Simulation summary

Crystal	Symmetry	Case	Functional	Remark	Result
MgSnBi₂(1 1 0) slab	I4̄2d, #122	11.9 Å thin film	HSEsol	-	ionization potential 4.73 eV
Ga₃AlPAs₃	Pmm2, #25	Si dopant on an Al site (SiAl), 1 out of 4	r²SCAN	-	substitution energy 2.28 eV
RhCo(1 0 0) slab	I4₁/amd, #141	5.4 Å thin film	HSE06	doubtful	work function 4.41 eV
Fe3Pt	R-3m	-	r²SCAN	-	lattice constant a 8.320 Å; lattice constant c 2.616 Å
gamma-MoC	P6̄m2, #187	Zr dopant on a Mo site (ZrMo), 1 out of 18	r²SCAN	-	lattice constant a 2.928 Å; lattice constant c 2.826 Å; mean distance from the doped site to its 6 nearest neighbours 2.288 Å; change in volume per atom 1.486 %
V₂Co₂PtNi₃	I4mm, #107	-	PBEsol	-	lattice constant a 3.554 Å; lattice constant c 14.64 Å; density 10.61 g/cm³; mean distance to the nearest neighbour 2.490 Å; mean distance from Co to its 12 nearest neighbours 2.514 Å
AgIn₅	-	(010)-cut slab, thickness ≈ 13 Å, Ga substituted for the outermost In	PBEsol	-	mean distance to the nearest neighbour 3.037 Å; height between the outermost atoms 11.03 Å; distance from a replaced site to the nearest atom of the rest of the film 2.946 Å
ω-Ti	-	Rh substitutional (RhTi) (11-fold site), 1 out of 36	HSE06	-	substitution energy -1.32 eV
Nb3W	R-3m	(0001) surface, 5.6 Å film	HSE06	-	calculated band gap 0.00 eV
GaBN2	P3m1	-	PET-MAD-S 1.6 (machine-learned potential)	-	volume 8.6 Å³ per atom
Cr₄AuGaC₂	P6̄m2, #187	B dopant on a C site (BC), 1 out of 8	r²SCAN	doubtful: the cells may be in different spin or electronic states, so their differences needn't come from the stated change	density of states within about 0.4 eV of the Fermi level 0.684 states/eV per atom
CdSiSb₂(1 1 0) slab	I4̄2d, #122	9.0 Å thin film	HSE06	-	ionization potential 5.03 eV
InAlTe3	P21/c	-	r²SCAN	-	volume 35.0 Å³ per atom
Ni₆InSb	P6̄m2, #187	neutral Ni vacancy (VNi) (site 2 of 2), supercell size: 24 atoms	PBEsol	-	density of states within about 0.4 eV of the Fermi level 0.922 states/eV per atom
MgZn₂O₃(112̄0) slab	P3̄m1, #164	9.0 Å thin film	OFR2	-	electron affinity 4.14 eV
Mo₂CrRuN₄(112̄0) slab	P3m1, #156	4.2 Å thin film	PBEsol	-	calculated band gap 0.00 eV
Mg₂Pd₄AuBi(112̄0) slab	R3̄m, #166	6.8 Å thin film	AM05	-	work function 4.29 eV
La₂Pt₃HfGe₄	C222, #21	Si dopant on a Ge site (SiGe) (site 1 of 3), 1 out of 12	PBEsol	-	density of states within about 0.4 eV of the Fermi level 0.387 states/eV per atom
Ru₃RhAl₄(1 0 0) slab	I4/mmm, #139	4.2 Å thin film	HISS	doubtful: it includes the strain energy of another functional's geometry	surface energy 2.71 J/m²
Hf₃ZrIn₃	P6₃/m, #176	neutral interstitial B (Bᵢ), supercell size: 28 atoms	MS-PBEl	-	density of states within about 0.4 eV of the Fermi level 0.684 states/eV per atom
Sr₅Ga₂Bi	I4/mcm, #140	-	PBEsol	-	density of states within about 0.4 eV of the Fermi level 0.831 states/eV per atom; shear modulus (Hill average) 14.45 GPa; Young's modulus (Hill average) 36.80 GPa; elastic constant C11 43.95 GPa; elastic constant C12 17.54 GPa; elastic constant C13 23.06 GPa
Rh₂Ga₂Ge	P3̄m1, #164	neutral antisite Rh on the Ge sublattice (RhGe), supercell size: 30 atoms	r²SCAN	-	density of states within about 0.4 eV of the Fermi level 0.505 states/eV per atom
Pt₆AuCu₅(0 0 1) slab	Immm, #71	11.6 Å thin film	r²SCAN	-	work function 5.28 eV
Hf₃Ge₂	P4/mbm, #127	Be dopant on a Ge site (BeGe), 1 out of 12	HSEsol	-	density of states within about 0.4 eV of the Fermi level 0.524 states/eV per atom